| Compound | Symmetry | Case | Theory | Remark | Substitution energy [eV] |
|---|---|---|---|---|---|
| Pb2SSe | P4mm | Cl substituting for S, 1 in 8 | optB88-vdW | doubtful: it includes the strain energy of another functional's geometry | -0.72 |
| CaSnO₃ | R-3 | Co-for-Ca substitution, 1 in 8 | r2SCAN+rVV10 | - | 5.20 |
| Ir₃Si | I4/mcm | Co-for-Si substitution, 1 in 8 | DFT-r2SCAN | - | 2.58 |
| VPt₂Se₄Te₂ | C2/m | S-for-Te substitution, 1 in 6 | HSE06+D3(BJ) | doubtful: it includes the strain energy of another functional's geometry | 0.09 |
| kesterite-type Cu₂ZnGeS₄ | - | Cr-for-Ge substitution, 1 in 4 | DFT-HSE06 | doubtful: it includes the strain energy of another functional's geometry | 0.19 |
| HfPt₄S₂Se₈ | - | Br-for-Se substitution (site 6 of 8) in a sheet, 1 in 16 | rev-vdW-DF2 | doubtful: it includes the strain energy of another functional's geometry | 0.32 |
| YFeAl₄ | Pmma | Ti-for-Y substitution, 1 in 4 | DFT-PBEsol | - | 1.41 |
| FePd₃ | C2/m | Cd-for-Pd substitution (site 3 of 3), 1 in 24 | DFT-PBEsol | doubtful: it relaxed to a cell whose proportions differ from the given one's by over 8% | -0.15 |
| La₂IrAu₃Al₄ | C222 | Ga-for-Au substitution (4-fold site), 1 in 9 | DFT-PBEsol | - | 0.40 |
| chalcopyrite CuAlTe₂ | - | Ga-for-Cu substitution, 1 in 10 | PBEsol+D3(BJ) | doubtful: it includes the strain energy of another functional's geometry | 1.41 |
| CsCl-type RuSi | - | Re-for-Si substitution, 1 in 16 | DFT-PBEsol | - | 3.94 |
| 1T-ZrTe₂ | P-3m1 | Ca-for-Zr substitution, 1 in 9 | TM | doubtful: it includes the strain energy of another functional's geometry | 0.65 |
| GeSe₂ | C2/m | Te-for-Se substitution, 1 in 24 | rVV10 | - | 0.38 |
| YNiZn₄ | P-6m2 | Cd-for-Zn substitution (6-fold site), 1 in 24 | DFT-HSE06 | - | 0.47 |
| Hg₂Mo₂O₇ | P2/c | Pt-for-Hg substitution, 1 in 8 | SOGGA11 | doubtful: it includes the strain energy of another functional's geometry | 2.63 |
| alpha-PbO2 | Pbcn | S substituting for O, 1 in 16 | DFT (LDA) | doubtful: it includes the strain energy of another functional's geometry | 2.76 |
| Sc₄Co₃Zn | P4/mmm | Al-for-Zn substitution, 1 in 4 | r2SCAN+rVV10 | doubtful: it includes the strain energy of another functional's geometry | -0.27 |
| ZnO | P3m1 | Al-for-Zn substitution (site 6 of 6), 1 in 18 | AM05 | doubtful: it includes the strain energy of another functional's geometry | -2.30 |
| Zr4InN2 | Cmcm | Cd substituting for In, 1 in 4 | r2SCAN+D3(BJ)-ATM | doubtful: it includes the strain energy of another functional's geometry | 0.46 |
| Y₄Zn₃In | R-3m | Pb-for-In substitution, 1 in 4 | DFT-PBEsol | - | -0.06 |
| Ti₂Ag | I4/mmm | Cu-for-Ti substitution, 1 in 18 | DFT-HSE06 | - | 0.88 |
| Ag₃SbTe₄ | Pmn2₁ | Hf-for-Sb substitution, 1 in 4 | DFT-r2SCAN | - | -1.93 |
| MgLa₃AlS₇ | P6₃ | Se-for-S substitution (site 3 of 3), 1 in 14 | PBEsol+D3(BJ) | doubtful: it includes the strain energy of another functional's geometry | 0.68 |
| Ti₂InN | R3m | C-for-N substitution, 1 in 7 | DFT-HSE06 | - | 1.21 |